low-density amorphous structure of InGaZnO$_4$ at 5.24 grams per cubic centimetre, In atom (neighbours O at 2.14, 2.15, 2.21, 2.21, 2.30 and 2.40 Å; nearest metal Ga at 3.14 Å; 4.56 Å from the defect) at an O vacancy holding one H (charge 0; as H on metal; the missing O was bonded to 2 Ga and 1 Zn; nearest metals Zn at 1.8 Å, Ga at 2.0 Å, Ga at 2.8 Å, Ga at 3.7 Å and Ga at 4.0 Å); HSE06 on r2SCAN geometries (remark: a learned potential made the glass; this form is never the stable one in HSE06); net s spin on the atom (in its PAW sphere): 0.004 electrons; net p spin on the atom (in its PAW sphere): 0.002 electrons; net d spin on the atom (in its PAW sphere): 0.001 electrons
amorphous In-Ga-Zn oxide (In:Ga:Zn = 4:2:3), In atom (neighbours O at 2.03, 2.13, 2.15, 2.20 and 2.21 Å; nearest metal Ga at 2.96 Å; 4.95 Å from the defect) at an O vacancy holding one H (charge 0; as H on metal; the missing O was bonded to 1 In, 1 Ga and 1 Zn; nearest metals Ga at 2.1 Å, Zn at 2.2 Å, In at 2.5 Å, Zn at 3.0 Å and Zn at 3.5 Å); r²SCAN (remark: a learned potential made the glass; it may ionize in a larger cell; this form is never the stable one in HSE06); net s spin on the atom (in its PAW sphere): 0.006 electrons; net p spin on the atom (in its PAW sphere): 0.006 electrons; net d spin on the atom (in its PAW sphere): 0.004 electrons
non-crystalline Ga$_2$O$_3$, O atom (neighbours Ga at 1.83 Å (which has 3 O), Ga at 1.89 Å (3 O), Ga at 2.01 Å (6 O); 2.16 Å from the defect) at an O vacancy with one H 2.9 Å away (charge 0; as H on metal; the missing O was bonded to 3 Ga; the metals nearest to the vacant site are Ga at 1.4 Å, Ga at 1.8 Å, Ga at 2.6 Å, Ga at 3.4 Å and Ga at 3.5 Å); r²SCAN (remark: a learned potential made the glass; this form is never the stable one in HSE06); net s spin on the atom (in its PAW sphere): 0.005 electrons; net p spin on the atom (in its PAW sphere): 0.067 electrons
amorphous Ga-Zn-O with Ga:Zn = 5:1, O atom (neighbours Ga at 1.79 Å (which has 3 O), Ga at 1.82 Å (4 O), Zn at 2.08 Å (5 O); 3.11 Å from the defect) at an O vacancy with one H 2.2 Å away (charge 0; as H on metal; the missing O was bonded to 2 Ga and 1 Zn; the metals nearest to the vacant site are Ga at 1.8 Å, Ga at 2.0 Å, Zn at 2.4 Å, Ga at 3.1 Å and Ga at 3.1 Å); r²SCAN (remark: a learned potential made the glass; this form is never the stable one in HSE06); net s spin on the atom (in its PAW sphere): 0.001 electrons; net p spin on the atom (in its PAW sphere): 0.062 electrons
amorphous In-Zn-O with In:Zn = 1:5, Zn atom (neighbours O at 1.92, 1.96 and 1.97 Å; nearest metal Zn at 2.91 Å; 4.09 Å from the defect) at an O vacancy holding one H (charge 0; as H on metal; the missing O was bonded to 1 In and 3 Zn; nearest metals Zn at 1.9 Å, Zn at 2.2 Å, Zn at 2.2 Å, In at 2.7 Å and Zn at 3.1 Å); r²SCAN (remark: a learned potential made the glass; it may ionize in a larger cell; this form is never the stable one in HSE06); net s spin on the atom (in its PAW sphere): 0.035 electrons; net p spin on the atom (in its PAW sphere): 0.036 electrons; net d spin on the atom (in its PAW sphere): 0.008 electrons
amorphous In-Ga-O with In:Ga = 1:5, Ga atom (neighbours O at 1.85, 1.91, 1.92, 1.93 and 2.11 Å; nearest metal Ga at 2.82 Å; 4.23 Å from the defect) at an O vacancy (charge +1; the missing O was bonded to 1 In and 2 Ga; nearest metals In at 2.1 Å, Ga at 2.2 Å, Ga at 2.4 Å, Ga at 2.8 Å and Ga at 2.8 Å); LAK on r2SCAN geometries (remark: a learned potential made the glass; this form is never the stable one in HSE06); net s spin on the atom (in its PAW sphere): 0.002 electrons; net p spin on the atom (in its PAW sphere): 0.001 electrons; net d spin on the atom (in its PAW sphere): 0.000 electrons
In-Ga-Zn oxide (amorphous, 2:3:1 metal atomic ratio), H atom (neighbours Ga at 1.63 Å (which has 4 O), Ga at 2.00 Å (5 O); nearest O at 2.41 and 2.53 Å) at an O vacancy with one H 4.0 Å away (charge 0; as H on metal; the missing O was bonded to 2 In and 2 Ga; the metals nearest to the vacant site are In at 1.7 Å, Zn at 1.8 Å, Ga at 2.2 Å, Ga at 3.2 Å and Ga at 3.6 Å); r²SCAN (remark: a learned potential made the glass; it may ionize in a larger cell; this form is never the stable one in HSE06); net s spin on the atom (in its PAW sphere): 0.008 electrons
amorphous In-Ga-Zn oxide (In:Ga:Zn = 5:1:6), H atom (neighbours Ga at 1.62 Å (which has 3 O), In at 2.13 Å (3 O); nearest O at 2.74 and 2.82 Å) at an O vacancy holding one H (charge 0; as H on metal; the missing O was bonded to 1 In, 1 Ga and 1 Zn; nearest metals Ga at 2.0 Å, In at 2.1 Å, Zn at 2.5 Å, Zn at 3.3 Å and Zn at 3.7 Å); LAK on r2SCAN geometries (remark: a learned potential made the glass; it may ionize in a larger cell; this form is never the stable one in HSE06); net s spin on the atom (in its PAW sphere): 0.023 electrons